[r2SCAN + transition-state theory] F on O's site in amorphous Ga-Zn oxide (Ga:Zn = 1:2), mean over sites (remark: a learned potential made the glass; not checked against measurements; a lower hop is often missed; one hop doesn't show how mobile it is): log10 k_hop for F relocating by its lowest-barrier hop, k in s⁻¹, q = +1, 100 °C = -9.1, log10 k_hop for F relocating by its lowest-barrier hop, k in s⁻¹, q = +1, 250 °C = -2.7, log10 k_hop for F relocating by its lowest-barrier hop, k in s⁻¹, q = +1, 400 °C = 0.9
[r2SCAN + transition-state theory] an O vacancy holding two H in amorphous In-Ga-Zn oxide (In:Ga:Zn = 1:3:2), mean over sites (remark: a learned potential made the glass; not checked against measurements; leaves out hops that are too fast for the theory, which lowers the mean): log10 hopping rate [s⁻¹], easiest (lowest-Ea) H hop among metals, charge 0, 250 °C = 6.8, log10 hopping rate [s⁻¹], easiest (lowest-Ea) H hop among metals, charge 0, 400 °C = 8.2
[HISS + transition-state theory with r2SCAN prefactors] molecular O2 at an interstitial site in a-InGaZnO4 with a reduced density of 5.24 g/cm³, mean over sites beside voids (remark: a learned potential made the glass; not checked against measurements; only 4 of 8 sites gave a value; it may sooner change its charge at most sites; a lower hop is often missed; one hop doesn't show how mobile it is): log10 of the lowest-barrier hop rate per second for O2 migration, charge 0, at 100 °C = -17.4, log10 of the lowest-barrier hop rate per second for O2 migration, charge 0, at 250 °C = -9.3, log10 of the lowest-barrier hop rate per second for O2 migration, charge 0, at 400 °C = -4.9
[r2SCAN + transition-state theory] interstitial O in amorphous In-Ga-Zn oxide (In:Ga:Zn = 3:1:1), mean over sites (remark: a learned potential made the glass; not checked against measurements; it may sooner change its charge at most sites; a lower hop is often missed): lg of the lowest-barrier O-O bond exchange rate to another O pair in s⁻¹, charge 0, at 100 °C = -0.1, lg of the lowest-barrier O-O bond exchange rate to another O pair in s⁻¹, charge 0, at 250 °C = 3.8, lg of the lowest-barrier O-O bond exchange rate to another O pair in s⁻¹, charge 0, at 400 °C = 5.9
[HSE06 + transition-state theory with r2SCAN prefactors] oxygen interstitial (O_i) in amorphous In-Zn oxide with In:Zn = 1:2, mean over sites (remark: a learned potential made the glass; not checked against measurements; it may sooner change its charge at some sites; a lower hop is often missed): log10 Γ for the lowest-barrier hop of the extra oxide ion, Γ in s⁻¹, q = -2, 100 °C = 2.4, log10 Γ for the lowest-barrier hop of the extra oxide ion, Γ in s⁻¹, q = -2, 250 °C = 5.5, log10 Γ for the lowest-barrier hop of the extra oxide ion, Γ in s⁻¹, q = -2, 400 °C = 7.2
[HSE06 + transition-state theory with r2SCAN prefactors] interstitial H in amorphous In-Hf-Zn oxide (In:Hf:Zn = 3:1:2), mean over sites (remark: a learned potential made the glass; not checked against measurements; in r2SCAN it would probably ionise first at some sites): log10 hopping rate [s⁻¹], easiest (lowest-Ea) H hop among metals, charge -1, 100 °C = 0.4, log10 hopping rate [s⁻¹], easiest (lowest-Ea) H hop among metals, charge -1, 250 °C = 4.0, log10 hopping rate [s⁻¹], easiest (lowest-Ea) H hop among metals, charge -1, 400 °C = 6.0
[r2SCAN + transition-state theory] single H trapped in an O vacancy in amorphous In2O3 (150-atom models), mean over sites (remark: a learned potential made the glass; not checked against measurements; in r2SCAN it would probably ionise first at most sites): log10 hopping rate [s⁻¹], easiest (lowest-Ea) H hop among metals, charge +1, 100 °C = -3.6, log10 hopping rate [s⁻¹], easiest (lowest-Ea) H hop among metals, charge +1, 250 °C = 1.2, log10 hopping rate [s⁻¹], easiest (lowest-Ea) H hop among metals, charge +1, 400 °C = 3.9
[DD-PBE0 + transition-state theory with r2SCAN prefactors] F on O's site in amorphous In-Ga-Zn oxide (In:Ga:Zn = 4:2:3), mean over sites (remark: a learned potential made the glass; not checked against measurements; a lower hop is often missed; one hop doesn't show how mobile it is): log10 k_hop for F relocating by its lowest-barrier hop, k in s⁻¹, q = +1, 100 °C = -9.4, log10 k_hop for F relocating by its lowest-barrier hop, k in s⁻¹, q = +1, 250 °C = -2.9, log10 k_hop for F relocating by its lowest-barrier hop, k in s⁻¹, q = +1, 400 °C = 0.7